Computed values

Crystal	System	Functional	Remark	Result
SiBr<sub>2</sub>(CH<sub>3</sub>)<sub>2</sub>* fragmentation step giving SiBr<sub>2</sub>CH<sub>3</sub>* + CH<sub>3</sub>* on an W(110) slab	-	r²SCAN+rVV10//rev-vdW-DF2	the same calculation in rev-vdW-DF2 missed its lab check; the path may rise further; only an estimate, as no saddle converged; further bonds break past the saddle	activation barrier relative to the adsorbed reactant 0.43 eV; energy of the activated complex relative to the reactant in the gas phase -0.62 eV
elementary step Ir(acac)(CO)<sub>2</sub>* → Ir(CH<sub>3</sub>C(O)CC(CH<sub>3</sub>)O)(CO)<sub>2</sub>* + H* on C<sub>2</sub>H<sub>5</sub>-precovered Ir(111) (5.0 C<sub>2</sub>H<sub>5</sub>/nm²)	1.61 nm² cell, acac: acetylacetonate	r²SCAN+rVV10//rev-vdW-DF2	the same calculation in rev-vdW-DF2 missed its lab check on clean surfaces' barriers; the barrier may be too low, as DFT didn't follow the whole path; DFT didn't follow the whole path	activation barrier relative to the adsorbed reactant 2.09 eV; energy of the activated complex relative to the reactant in the gas phase 0.05 eV
the reaction CH2CH(CH2)NC(CH3)NC(CH2)CH2* → CH3CNCH(CH2)CH2* + CH2C(CH2)N* on Al-terminated NiAl(100)	-	rev-vdW-DF2	this method missed its lab check	activation barrier relative to the adsorbed reactant 0.94 eV
SiH<sub>2</sub>Cl<sub>2</sub>* → SiH<sub>2</sub>Cl* + Cl* step on Co/Si-terminated CoSi(100) carrying 3.2 preadsorbed N,N'-dimethylacetamidinate (Me-amd) ligands per nm²	1.56 nm² cell, Me-amd: N,N'-dimethylacetamidinate	rev-vdW-DF2	this method missed its lab check on clean surfaces' barriers; it may split as it lands; the layer has a lower arrangement that the search missed	activation barrier relative to the adsorbed reactant 0.37 eV
elementary step RuOF<sub>4</sub>* → RuOF<sub>3</sub>* + F* on NH-covered Ru(0001) with 7.9 preadsorbed NH per nm²	slab cell with a surface area of 1.02 nm²	r²SCAN+rVV10//rev-vdW-DF2	the same calculation in rev-vdW-DF2 missed its lab check on clean surfaces' barriers; the layer rearranges into a higher form than its reference, and a lower one may exist; the barrier may be too high, as the path starts above the reactants' lowest state	activation barrier relative to the adsorbed reactant 0.95 eV
ZrF* → Zr* + F* step on ZrSi<sub>2</sub>(021) terminated by Si (axes c < a < b)	-	r²SCAN+rVV10//rev-vdW-DF2	the same calculation in rev-vdW-DF2 missed its lab check	activation barrier relative to the adsorbed reactant 1.74 eV
the reaction Sc(N(CH3)2)* → Sc* + N(CH3)2* on Sc/Si-terminated ScSi(010) (axes c < a < b)	-	RPBE//rev-vdW-DF2	only an estimate, as no saddle converged	activation barrier relative to the adsorbed reactant 1.13 eV
SiH<sub>3</sub>Cl* dissociation into SiH<sub>3</sub>* and Cl* on Si-terminated Mo<sub>3</sub>Si(110) with 5.9 preadsorbed I atoms per nm²	slab cell with a surface area of 1.35 nm²	r²SCAN+rVV10//rev-vdW-DF2	the same calculation in rev-vdW-DF2 missed its lab check on clean surfaces' barriers	activation barrier relative to the adsorbed reactant 1.45 eV; energy of the activated complex relative to the reactant in the gas phase 1.21 eV
the reaction SiH3Cl* → SiH3* + Cl* on Si-terminated IrSi(011) (axes b < a < c) precovered with 5.1 F per nm²	1.57 nm² cell	r²SCAN+rVV10//rev-vdW-DF2	the same calculation in rev-vdW-DF2 missed its lab check on clean surfaces' barriers; it may split as it lands	activation barrier relative to the adsorbed reactant 1.66 eV
reaction Cu(dmap)2* → Cu(CH3N(CH3)CH2CH(CH2)O)(dmap)* + H* on Al-terminated θ-CuAl2(001) precovered with 1.6 dmap per nm²	1.83 nm² cell, dmap: 1-dimethylamino-2-propoxide	r²SCAN+rVV10//rev-vdW-DF2	the same calculation in rev-vdW-DF2 missed its lab check on clean surfaces' barriers; the layer rearranges into a higher form than its reference, and a lower one may exist; the surface itself rearranges	activation barrier relative to the adsorbed reactant 1.88 eV
IrCl(CO)* ⟶ IrCl* + CO* on Al/Ir-terminated IrAl(110) with an I areal density of 4.9 atoms per nm²	slab cell with a surface area of 1.02 nm²	optB88-vdW//rev-vdW-DF2	the same calculation in rev-vdW-DF2 missed its lab check on clean surfaces' barriers	activation barrier relative to the adsorbed reactant 1.65 eV; E<sub>a</sub>,rev (from separately adsorbed products) 1.94 eV; difference in gas-referenced transition-state energy between the covered and clean surfaces (covered − clean) 1.05 eV
reaction Rh(cyclo[CCH2CH2CHCHCH2CH2CH])(EtCp)* → Rh(EtCp)* + cyclo[CCH2CH2CHCHCH2CH2CH]* on Rh(100)	-	RPBE//rev-vdW-DF2	an adsorbate's ring lies on the surface, and has nearly left its metal; a much lower path may exist; DFT didn't follow the whole path; the saddle is mainly another motion than the bond's breaking	activation barrier relative to the adsorbed reactant 1.90 eV
elementary step Mo(NH<sub>2</sub>)(PF<sub>3</sub>)<sub>4</sub>* → Mo(NH)(PF<sub>3</sub>)<sub>4</sub>* + H* on β-Mo<sub>2</sub>N(001) (Mo/N termination)	-	r²SCAN+rVV10//rev-vdW-DF2	the same calculation in rev-vdW-DF2 missed its lab check	activation barrier relative to the adsorbed reactant 1.19 eV
reaction Mo(N(CH3)2)2* → Mo(N(CH3)2)* + N(CH3)2* on Mo/Si-terminated tetragonal MoSi2(110)	-	rev-vdW-DF2	this method missed its lab check	activation barrier relative to the adsorbed reactant 1.54 eV
reaction Pt(CH3)3(Cp)* → Pt(CH3)3* + (Cp)* on Si-terminated PtSi(011) (axes b < a < c) precovered with 3.8 CH3 per nm²	slab cell with a surface area of 1.58 nm²	rev-vdW-DF2	this method missed its lab check on clean surfaces' barriers; the barrier may be too high, as the path starts above the reactants' lowest state; the saddle has no imaginary mode on a rigid slab; further bonds break past the saddle	activation barrier relative to the adsorbed reactant 1.14 eV; energy of the activated complex relative to the reactant in the gas phase -0.44 eV
the reaction Ni(CH2CHCH2)(Cp)* → Ni(Cp)* + CH2CHCH2* on Si-terminated NiSi2(111) precovered with 5.2 I per nm²	1.15 nm² cell	optB88-vdW//rev-vdW-DF2	the same calculation in rev-vdW-DF2 missed its lab check on clean surfaces' barriers	activation barrier relative to the adsorbed reactant 0.66 eV
Si<sub>2</sub>H<sub>6</sub>* → SiH<sub>3</sub>SiH<sub>2</sub>* + H* step on Si-terminated CoSi<sub>2</sub>(111) at an acetylacetonate (acac) precoverage of 3.4 nm⁻²	1.49 nm² cell, acac: acetylacetonate	r²SCAN+rVV10//rev-vdW-DF2	the same calculation in rev-vdW-DF2 missed its lab check on clean surfaces' barriers; the layer has a lower arrangement that the search missed; the surface itself rearranges; the layer rearranges into a higher form than its reference, and a lower one may exist; the top lies below the separated reactants or products	activation barrier relative to the adsorbed reactant -0.14 eV; energy of the activated complex relative to the reactant in the gas phase -0.40 eV
the reaction SiHCl3* → SiHCl2* + Cl* on Si-terminated tetragonal WSi2(112) precovered with 14.5 Si per nm²	1.24 nm² cell	optB88-vdW//rev-vdW-DF2	the same calculation in rev-vdW-DF2 missed its lab check on clean surfaces' barriers; an adsorbed state may be short-lived; the search may have missed a lower arrangement of the layer; the saddle is mainly another motion than the bond's breaking	activation barrier relative to the adsorbed reactant 0.36 eV
Si<sub>3</sub>H<sub>8</sub>* → SiH<sub>3</sub>SiH<sub>2</sub>SiH<sub>2</sub>* + H* step on a NiSi(111) slab with Ni/Si termination and 1.3 iPr-amd per nm² already adsorbed	1.54 nm² cell, iPr-amd: N,N'-diisopropylacetamidinate	RPBE//rev-vdW-DF2	an adsorbed state may be short-lived; only a state on top of the layer, and a chemisorbed one may have been missed; it may split as it lands; getting through the layer probably has a higher barrier; the reactant is unbound in this method, so this means little	activation barrier relative to the adsorbed reactant 0.70 eV
reaction Al(EtCp)Cl2* → Al(EtCp)Cl* + Cl* on Al/Co-terminated CoAl(110)	-	r²SCAN+rVV10//rev-vdW-DF2	the same calculation in rev-vdW-DF2 missed its lab check; an adsorbate's ring lies on the surface, and has nearly left its metal; the slab's lower magnetic state isn't used	activation barrier relative to the adsorbed reactant 0.09 eV
dissociation of adsorbed HfNCl<sub>3</sub> into adsorbed HfCl<sub>3</sub> and N on Hf/N-terminated HfN(100)	-	rev-vdW-DF2	this method missed its lab check; the saddle has no imaginary mode on a rigid slab; the barrier may be too low, as DFT didn't follow the whole path	activation barrier relative to the adsorbed reactant 3.59 eV
reaction H2* → 2 H* on Ni-terminated δ-Ni2Si(100) (axes b < a < c) precovered with 5.7 SiCl per nm²	slab cell with a surface area of 1.05 nm²	optB88-vdW//rev-vdW-DF2	the same calculation in rev-vdW-DF2 missed its lab check on clean surfaces' barriers	activation barrier relative to the adsorbed reactant 0.26 eV; E<sub>a</sub>,rev (from separately adsorbed products) 0.32 eV; energy of the activated complex relative to the reactant in the gas phase -0.06 eV; difference in gas-referenced transition-state energy between the covered and clean surfaces (covered − clean) -0.02 eV
reaction Ti(CH3)2(Cp)* → Ti(CH3)(Cp)* + CH3* on Si/Ti-terminated Ti5Si3(0001)	-	rev-vdW-DF2	this method missed its lab check; the program warned about an electronic state; the barrier may be far too high, as the path may not begin at the reactant's lowest pose	activation barrier relative to the adsorbed reactant 0.41 eV
the reaction N2* → 2 N* on Al-terminated D023-ZrAl3(110)	-	rev-vdW-DF2	this method missed its lab check	activation barrier relative to the adsorbed reactant 0.29 eV; energy of the activated complex relative to the reactant in the gas phase -0.46 eV